r²SCAN+rVV10 and r²SCAN predicts that ordered Hg0.25Cd0.75S in P-43m, #215 has a maximum longitudinal piezoelectric coefficient e33* of 0.50 C/m2, a largest longitudinal piezoelectric charge coefficient of 10.6 pC/N, a maximum shear piezoelectric charge constant of 18.4 pC/N, an absolute hydrostatic piezoelectric constant dh of 0.0 pC/N, an effective g33 along the optimum direction of 97.5 mV m/N and a maximum piezoelectric coupling k² for the thickness mode of 2.5 %.

r²SCAN and HSE06 gives BaCrTeO6 in C2, #5 a maximum longitudinal piezoelectric coefficient e33* of 0.57 C/m2, a largest longitudinal piezoelectric charge coefficient of 14.5 pC/N, a maximum shear piezoelectric charge constant of 35.8 pC/N, an absolute hydrostatic piezoelectric constant dh of 2.0 pC/N, an effective g33 along the optimum direction of 108 mV m/N and a maximum piezoelectric coupling k² for the thickness mode of 1.5 %.

r²SCAN+rVV10 and r²SCAN predicts that Ba2BiAlSe5 in Cmc21 has a maximum longitudinal piezoelectric coefficient e33* of 0.20 C/m2, a largest longitudinal piezoelectric charge coefficient of 8.8 pC/N, a maximum shear piezoelectric charge constant of 14.7 pC/N, an absolute hydrostatic piezoelectric constant dh of 2.4 pC/N, an effective g33 along the optimum direction of 65.2 mV m/N and a maximum piezoelectric coupling k² for the thickness mode of 0.2 %.

DFT (r2SCAN) predicts that La2SeSF2 in P4mm, #99 has a maximum longitudinal piezoelectric coefficient e33* of 0.50 C/m2, a largest longitudinal piezoelectric charge coefficient of 7.6 pC/N, a maximum shear piezoelectric charge constant of 9.6 pC/N, an absolute hydrostatic piezoelectric constant dh of 1.4 pC/N, an effective g33 along the optimum direction of 49.1 mV m/N and a maximum piezoelectric coupling k² for the thickness mode of 1.3 %.

r²SCAN+rVV10 and r²SCAN predicts that TeOF2 in P21 has a maximum longitudinal piezoelectric coefficient e33* of 0.58 C/m2, an absolute hydrostatic piezoelectric constant dh of 4.7 pC/N, an effective g33 along the optimum direction of 300 mV m/N, a maximum piezoelectric coupling k² for the thickness mode of 6.6 %, a peak electromechanical coupling k² of the shear thickness mode of 26.8 % and a largest thin-film piezoelectric coefficient e31,f of 1.01 C/m2.

DFT (r2SCAN) predicts that wurtzite LiBr has a maximum longitudinal piezoelectric coefficient e33* of 0.29 C/m2, a largest longitudinal piezoelectric charge coefficient of 16.3 pC/N, a maximum shear piezoelectric charge constant of 22.0 pC/N, an absolute hydrostatic piezoelectric constant dh of 0.3 pC/N, an effective g33 along the optimum direction of 327 mV m/N and a maximum piezoelectric coupling k² for the thickness mode of 5.5 %.

r²SCAN+rVV10 and r²SCAN gives ordered Hg0.2Cd0.8Se in R3m, #160 a maximum longitudinal piezoelectric coefficient e33* of 0.29 C/m2, a largest longitudinal piezoelectric charge coefficient of 6.9 pC/N, a maximum shear piezoelectric charge constant of 12.1 pC/N, an absolute hydrostatic piezoelectric constant dh of 0.0 pC/N, an effective g33 along the optimum direction of 62.7 mV m/N and a maximum piezoelectric coupling k² for the thickness mode of 0.9 %.

r²SCAN and HSE06 predicts that Ba6Y2PtRu3O18 in P3m1, #156 has a maximum longitudinal piezoelectric coefficient e33* of 0.58 C/m2, a largest longitudinal piezoelectric charge coefficient of 2.4 pC/N, an absolute hydrostatic piezoelectric constant dh of 3.0 pC/N, an effective g33 along the optimum direction of 8.5 mV m/N, a maximum piezoelectric coupling k² for the thickness mode of 0.5 % and a peak electromechanical coupling k² of the shear thickness mode of 0.1 %.

DFT (r2SCAN) gives Ca2TaWN5 in Cmc21, #36 a maximum longitudinal piezoelectric coefficient e33* of 0.48 C/m2, a largest longitudinal piezoelectric charge coefficient of 13.6 pC/N, a maximum shear piezoelectric charge constant of 26.4 pC/N, an absolute hydrostatic piezoelectric constant dh of 11.7 pC/N, an effective g33 along the optimum direction of 93.0 mV m/N and a maximum piezoelectric coupling k² for the thickness mode of 1.7 %.

r²SCAN+rVV10 and r²SCAN predicts that SrCl2·6H2O in P321, #150 has a maximum longitudinal piezoelectric coefficient e33* of 0.00 C/m2, a largest longitudinal piezoelectric charge coefficient of 0.4 pC/N, a maximum shear piezoelectric charge constant of 1.7 pC/N, an absolute hydrostatic piezoelectric constant dh of 0.0 pC/N, an effective g33 along the optimum direction of 8.3 mV m/N and a maximum piezoelectric coupling k² for the thickness mode of 0.0 %.

DFT (r2SCAN) gives BaGa2O4 in Cmc21, #36 a maximum longitudinal piezoelectric coefficient e33* of 0.79 C/m2, a largest longitudinal piezoelectric charge coefficient of 8.7 pC/N, a maximum shear piezoelectric charge constant of 10.8 pC/N, an absolute hydrostatic piezoelectric constant dh of 3.3 pC/N, an effective g33 along the optimum direction of 85.8 mV m/N and a maximum piezoelectric coupling k² for the thickness mode of 4.6 %.

DFT (r2SCAN) gives ordered In0.5Al0.5N in I-42d, #122 a maximum longitudinal piezoelectric coefficient e33* of 0.70 C/m2, a largest longitudinal piezoelectric charge coefficient of 2.7 pC/N, a maximum shear piezoelectric charge constant of 5.0 pC/N, an absolute hydrostatic piezoelectric constant dh of 0.0 pC/N, an effective g33 along the optimum direction of 28.9 mV m/N and a maximum piezoelectric coupling k² for the thickness mode of 1.5 %.

r²SCAN+rVV10 and r²SCAN gives BaAg2HfS4 in I222 a maximum longitudinal piezoelectric coefficient e33* of 0.19 C/m2, a largest longitudinal piezoelectric charge coefficient of 8.4 pC/N, a maximum shear piezoelectric charge constant of 27.3 pC/N, an absolute hydrostatic piezoelectric constant dh of 0.0 pC/N, an effective g33 along the optimum direction of 77.1 mV m/N and a maximum piezoelectric coupling k² for the thickness mode of 0.5 %.

r²SCAN+rVV10 and r²SCAN predicts that K2ZnBr4 in P21 has a maximum longitudinal piezoelectric coefficient e33* of 0.41 C/m2, a largest longitudinal piezoelectric charge coefficient of 22.4 pC/N, an effective g33 along the optimum direction of 256 mV m/N, a largest thin-film piezoelectric coefficient e31,f of 0.31 C/m2 and a highest figure of merit for piezoelectric energy harvesting of 1.2 GPa.

DFT (r2SCAN) predicts that CsBe2(BO3)F2 in R32, #155 has a maximum longitudinal piezoelectric coefficient e33* of 0.01 C/m2, a largest longitudinal piezoelectric charge coefficient of 0.1 pC/N, a maximum shear piezoelectric charge constant of 1.0 pC/N, an absolute hydrostatic piezoelectric constant dh of 0.0 pC/N, an effective g33 along the optimum direction of 2.5 mV m/N and a maximum piezoelectric coupling k² for the thickness mode of 0.0 %.

DFT (r2SCAN) predicts that Hf2Ni2InBi in I-42d, #122 has a maximum longitudinal piezoelectric coefficient e33* of 0.25 C/m2, a largest longitudinal piezoelectric charge coefficient of 1.8 pC/N, a maximum shear piezoelectric charge constant of 3.1 pC/N, an absolute hydrostatic piezoelectric constant dh of 0.0 pC/N, an effective g33 along the optimum direction of 7.8 mV m/N and a maximum piezoelectric coupling k² for the thickness mode of 0.1 %.

DFT (r2SCAN) gives CuAlSeS in Cc a maximum longitudinal piezoelectric coefficient e33* of 0.19 C/m2, a largest longitudinal piezoelectric charge coefficient of 1.8 pC/N, a maximum shear piezoelectric charge constant of 2.6 pC/N, an absolute hydrostatic piezoelectric constant dh of 0.7 pC/N, an effective g33 along the optimum direction of 24.1 mV m/N and a maximum piezoelectric coupling k² for the thickness mode of 0.3 %.

DFT (r2SCAN) gives Lu3TaO7 in C2221, #20 a maximum longitudinal piezoelectric coefficient e33* of 0.17 C/m2, a largest longitudinal piezoelectric charge coefficient of 1.1 pC/N, a maximum shear piezoelectric charge constant of 4.8 pC/N, an absolute hydrostatic piezoelectric constant dh of 0.0 pC/N, an effective g33 along the optimum direction of 5.4 mV m/N and a maximum piezoelectric coupling k² for the thickness mode of 0.0 %.

r²SCAN+U and HSE06 gives Mg2ScWO6 in P1, #1 a maximum longitudinal piezoelectric coefficient e33* of 1.16 C/m2, a largest longitudinal piezoelectric charge coefficient of 6.6 pC/N, a maximum shear piezoelectric charge constant of 10.3 pC/N, an absolute hydrostatic piezoelectric constant dh of 1.9 pC/N, an effective g33 along the optimum direction of 37.6 mV m/N and a maximum piezoelectric coupling k² for the thickness mode of 2.7 %.

r²SCAN+rVV10 and r²SCAN predicts that In2AlSb3 in I-4m2, #119 has a maximum longitudinal piezoelectric coefficient e33* of 0.12 C/m2, a largest longitudinal piezoelectric charge coefficient of 1.8 pC/N, a maximum shear piezoelectric charge constant of 3.2 pC/N, an absolute hydrostatic piezoelectric constant dh of 0.0 pC/N, an effective g33 along the optimum direction of 13.6 mV m/N and a maximum piezoelectric coupling k² for the thickness mode of 0.1 %.

r²SCAN+rVV10 and r²SCAN predicts that SnBSe3 in P1, #1 has a maximum longitudinal piezoelectric coefficient e33* of 1.05 C/m2, an absolute hydrostatic piezoelectric constant dh of 16.1 pC/N, a maximum piezoelectric coupling k² for the thickness mode of 11.2 %, a peak electromechanical coupling k² of the shear thickness mode of 12.6 %, a largest thin-film piezoelectric coefficient e31,f of 1.04 C/m2 and a highest figure of merit for piezoelectric energy harvesting of 7.4 GPa.

DFT (r2SCAN) gives ZnInGaSeS3 in P1, #1 a maximum longitudinal piezoelectric coefficient e33* of 0.28 C/m2, a largest longitudinal piezoelectric charge coefficient of 4.0 pC/N, a maximum shear piezoelectric charge constant of 8.0 pC/N, an absolute hydrostatic piezoelectric constant dh of 0.4 pC/N, an effective g33 along the optimum direction of 50.4 mV m/N and a maximum piezoelectric coupling k² for the thickness mode of 1.1 %.

r²SCAN+U and HSE06 gives BaFe2(PO4)2 in P1, #1 a maximum longitudinal piezoelectric coefficient e33* of 0.30 C/m2, a largest longitudinal piezoelectric charge coefficient of 4.0 pC/N, a maximum shear piezoelectric charge constant of 9.5 pC/N, an absolute hydrostatic piezoelectric constant dh of 0.6 pC/N, an effective g33 along the optimum direction of 42.9 mV m/N and a maximum piezoelectric coupling k² for the thickness mode of 0.6 %.

DFT (r2SCAN) predicts that NbCoSn half-Heusler has a maximum longitudinal piezoelectric coefficient e33* of 1.79 C/m2, a largest longitudinal piezoelectric charge coefficient of 12.5 pC/N, a maximum shear piezoelectric charge constant of 21.6 pC/N, an absolute hydrostatic piezoelectric constant dh of 0.0 pC/N, an effective g33 along the optimum direction of 37.1 mV m/N and a maximum piezoelectric coupling k² for the thickness mode of 3.8 %.